DFT results

HISS gives O vacancy with added N near the amorphous SiO2/amorphous InGaZnO4 interface (0.3 Å into the amorphous SiO2 from interface 1) (remark: one site in one model; shallow levels aren't counted; the passivant doesn't stay bonded at the defect; includes a wider rearrangement of the stack; a more oxidized form may be more stable; its depth differs with its charge) a stable charge with the Fermi level at the VBM of amorphous InGaZnO4 of 5 e.